{"formula": "monoclinic GaBr₃ (gallium tribromide)", "sg": "P2₁/c, No. 14", "xc": "GGA-PBE", "unit-cell edge length a [angstrom]": 9.569, "unit-cell edge length b [angstrom]": 6.478, "cell length c [angstrom]": 12.021, "unit-cell angle β [degrees]": 108.66}
{"formula": "B1 barium selenide", "measured": "zone-centre TO phonon 100 cm⁻¹", "xc": "SCAN", "TO phonon frequency at Γ [cm⁻¹]": 107}